Calculated properties

[r²SCAN+rVV10] ZnGaAsS (11-20) surface [R3m]: VBM depth below vacuum = 5.54 eV
[DFT (PBEsol)] LaCuSb2 [P4/nmm]: electron-phonon-coupling-weighted log-average phonon energy = 9.2 meV, intrinsic London penetration depth = 49 nm, coherence length ξ of the defect-free superconductor = 3219 nm, electron–phonon coupling constant times mean square phonon energy = 59 meV²